1. amorphous In-Ga oxide (In:Ga = 1:5), O atom (bonded to 2 Ga; to 3 Ga without the defect; 1.85 Å from the defect) at an O vacancy (charge +2; the missing O was bonded to 3 Ga; nearest metals Ga at 2.1 Å, Ga at 2.6 Å, Ga at 2.7 Å, Ga at 3.1 Å and Ga at 3.4 Å): r²SCAN (remark: such values missed their lab check; a learned potential made the glass; includes a lasting rearrangement of the glass) oxygen-17 quadrupolar coupling C_Q -6.92 MHz, quadrupolar asymmetry parameter η$_Q$ 0.55
2. low-density a-InGaZnO$_4$ model with ρ = 5.24 g·cm⁻³, O atom (bonded to 1 In and 2 Zn; 3.09 Å from the defect) at an O vacancy holding one H (charge -1; as H on metal; the missing O was bonded to 2 Ga and 1 Zn; nearest metals Ga at 1.8 Å, Zn at 2.0 Å, Ga at 2.8 Å, Zn at 3.1 Å and Zn at 3.6 Å): HSE06 on r2SCAN geometries (remark: such values missed their lab check; a learned potential made the glass; it may ionize in a larger cell; metals trap two of the electrons, and in HSE06 such forms are almost never as stable as charge +1) oxygen-17 quadrupolar coupling C_Q 4.20 MHz
3. amorphous In-Ga-Zn-O (In:Ga:Zn = 4:2:3), O atom (bonded to 1 In and 2 Ga; 3.15 Å from the defect) at an O vacancy (charge +2; the missing O was bonded to 1 In, 1 Ga and 1 Zn; nearest metals Zn at 2.1 Å, Ga at 2.4 Å, In at 2.5 Å, In at 3.0 Å and Zn at 3.0 Å): r²SCAN (remark: such values missed their lab check; a learned potential made the glass; the sign means little, as η is near 1) oxygen-17 quadrupolar coupling C_Q 3.69 MHz, quadrupolar asymmetry parameter η$_Q$ 0.92
4. amorphous In-Ga-Zn oxide (In:Ga:Zn = 4:1:1), O atom (bonded to 3 In and 1 Zn at 2.00 to 2.29 Å), defect-free, quenched sample 1: r2SCAN with semicore states (remark: such values missed their lab check; a learned potential made the glass) oxygen-17 quadrupolar coupling C_Q -2.11 MHz
5. amorphous In-Ga-Zn oxide (In:Ga:Zn = 10:1:1), O atom (bonded to 3 In and 1 Zn; 3.74 Å from the defect) at interstitial H (charge -1; as a hydroxyl; nearest metals Zn at 2.5 Å, In at 2.6 Å, In at 2.6 Å, In at 3.0 Å and In at 3.3 Å): HSE06 on r2SCAN geometries (remark: such values missed their lab check; a learned potential made the glass; it may ionize in a larger cell; metals trap two of the electrons, and in HSE06 such forms are almost never as stable as charge +1) oxygen-17 quadrupolar coupling C_Q -2.98 MHz
6. amorphous In-Ga-Zn oxide (In:Ga:Zn = 1:3:2), O atom (bonded to 2 Ga and 1 Zn; 2.86 Å from the defect) at interstitial H (charge -1; as a hydroxyl; nearest metals Ga at 2.3 Å, Zn at 2.5 Å, Ga at 2.8 Å, Zn at 2.8 Å and Ga at 2.9 Å): r²SCAN (remark: such values missed their lab check; a learned potential made the glass; metals trap two of the electrons, and in HSE06 such forms are almost never as stable as charge +1) oxygen-17 quadrupolar coupling C_Q 4.98 MHz, quadrupolar asymmetry parameter η$_Q$ 0.70
7. amorphous In-Ga-Zn-O (In:Ga:Zn = 5:1:6), O atom (bonded to 2 In and 1 Zn; 2.93 Å from the defect) at an O vacancy (charge +2; the missing O was bonded to 2 In and 2 Zn; nearest metals Zn at 2.0 Å, Zn at 2.4 Å, In at 2.4 Å, In at 2.7 Å and Zn at 3.0 Å): r²SCAN (remark: such values missed their lab check; a learned potential made the glass; the sign means little, as η is near 1) oxygen-17 quadrupolar coupling C_Q 3.41 MHz, quadrupolar asymmetry parameter η$_Q$ 1
8. amorphous indium gallium oxide with an atomic In:Ga ratio of 3:1, O atom (bonded to 2 In and 1 Ga; to 3 In and 1 Ga without the defect; 2.13 Å from the defect) at an O vacancy holding one H (charge +1; as H on metal; the missing O was bonded to 4 In; nearest metals In at 2.1 Å, In at 2.2 Å, In at 2.3 Å, In at 3.0 Å and Ga at 3.3 Å): r²SCAN (remark: such values missed their lab check; a learned potential made the glass) oxygen-17 quadrupolar coupling C_Q 3.31 MHz, quadrupolar asymmetry parameter η$_Q$ 0.31
9. amorphous indium gallium oxide with an atomic In:Ga ratio of 2:1, O atom (bonded to 4 In; 2.76 Å from the defect) at an O vacancy holding one H (charge +1; as H on metal; the missing O was bonded to 2 In and 1 Ga; nearest metals In at 1.9 Å, In at 2.1 Å, Ga at 2.6 Å, Ga at 3.1 Å and Ga at 3.3 Å): r²SCAN (remark: such values missed their lab check; a learned potential made the glass) oxygen-17 quadrupolar coupling C_Q -1.83 MHz, quadrupolar asymmetry parameter η$_Q$ 0.68
10. amorphous indium zinc oxide with an atomic In:Zn ratio of 1:1, O atom (bonded to 2 In and 2 Zn; 3.24 Å from the defect) at interstitial H (charge +1; as a hydroxyl; nearest metals Zn at 2.3 Å, Zn at 2.5 Å, In at 2.7 Å, Zn at 2.7 Å and In at 2.9 Å): r²SCAN (remark: such values missed their lab check; a learned potential made the glass; includes a lasting rearrangement of the glass; the sign means little, as η is near 1) oxygen-17 quadrupolar coupling C_Q 1.37 MHz, quadrupolar asymmetry parameter η$_Q$ 1
11. amorphous indium zinc oxide with an atomic In:Zn ratio of 2:1, O atom (bonded to 3 In and 1 Zn at 1.91 to 2.27 Å), melt-quench model no. 2, without defects: r²SCAN (remark: such values missed their lab check; a learned potential made the glass) oxygen-17 quadrupolar coupling C_Q -1.79 MHz, quadrupolar asymmetry parameter η$_Q$ 0.64
12. amorphous In-Ga-Zn-O (In:Ga:Zn = 1:2:1), O atom (bonded to 1 In, 1 Ga and 2 Zn; 3.44 Å from the defect) at interstitial H (charge +1; as a hydroxyl; nearest metals Ga at 2.4 Å, Ga at 2.4 Å, Ga at 2.7 Å, Ga at 2.8 Å and Ga at 3.2 Å): LAK on r2SCAN geometries (remark: such values missed their lab check; a learned potential made the glass; includes a lasting rearrangement of the glass) oxygen-17 quadrupolar coupling C_Q -2.66 MHz
13. amorphous In-Ga-Zn-O (In:Ga:Zn = 3:1:1), O atom (bonded to 3 In and 1 Ga at 1.93 to 2.35 Å) (the higher in coupling of 2 such), melt-quench model no. 2, without defects: LAK on r2SCAN geometries (remark: such values missed their lab check; a learned potential made the glass; the sign means little, as η is near 1) oxygen-17 quadrupolar coupling C_Q 1.01 MHz
14. amorphous In-Ga-Zn-O (In:Ga:Zn = 1:1:2), O atom (bonded to 1 In and 3 Zn; 3.73 Å from the defect) at an O vacancy (charge 0; the missing O was bonded to 1 In and 3 Zn; nearest metals In at 1.6 Å, Zn at 1.8 Å, Zn at 2.3 Å, Zn at 2.4 Å and Ga at 3.6 Å): r²SCAN (remark: such values missed their lab check; a learned potential made the glass) oxygen-17 quadrupolar coupling C_Q 3.02 MHz, quadrupolar asymmetry parameter η$_Q$ 0.24
15. amorphous In-Ga-Zn-O (In:Ga:Zn = 1:1:4), O atom (bonded to 1 Ga and 3 Zn at 1.85 to 2.05 Å), melt-quench model no. 1, without defects: LAK on r2SCAN geometries (remark: such values missed their lab check; a learned potential made the glass) oxygen-17 quadrupolar coupling C_Q -2.27 MHz
16. amorphous gallium zinc oxide with an atomic Ga:Zn ratio of 1:2, O atom (bonded to 1 Ga and 2 Zn; 2.89 Å from the defect) at an O vacancy holding one H (charge +1; as H on metal; the missing O was bonded to 2 Ga and 1 Zn; nearest metals Ga at 1.8 Å, Zn at 1.9 Å, Zn at 2.5 Å, Ga at 3.2 Å and Zn at 3.6 Å): r²SCAN (remark: such values missed their lab check; a learned potential made the glass; includes a lasting rearrangement of the glass) oxygen-17 quadrupolar coupling C_Q 5.11 MHz, quadrupolar asymmetry parameter η$_Q$ 0.49